triclinic Cs₄IrS₂O₂ (space group P1̄)
functional: WC
magnetic moment: 0.1 μB/atom

(100)-oriented tetragonal Cs₂TeCl₄Br₂ surface (space group I4/mmm), film thickness 15.1 Å
functional: HSEsol
ionization potential: 6.8 eV